Calculated properties

Compound  Space group  Method  Remark  Mixing energy relative to Ti2InN and Ti2AlN in the R-3m structure [meV per atom]
AlIn2N3Ti6  No. 12  LDA  doubtful: it includes the strain energy of another functional's geometry  2.423